Computed values

Crystal; Case; Theory; Remark; Energy of the segregated solute minus that of the solute on a substitutional site in bulk RuAl [eV]
substitutional Sn at the Ru site of the Σ5 (310)[001] symmetric tilt grain boundary in CsCl-type RuAl; Ru substitutional site, 1.7 Å off the boundary plane, 1 solute/0.84 nm²; DFT (r2SCAN); not checked against measurements; 0.38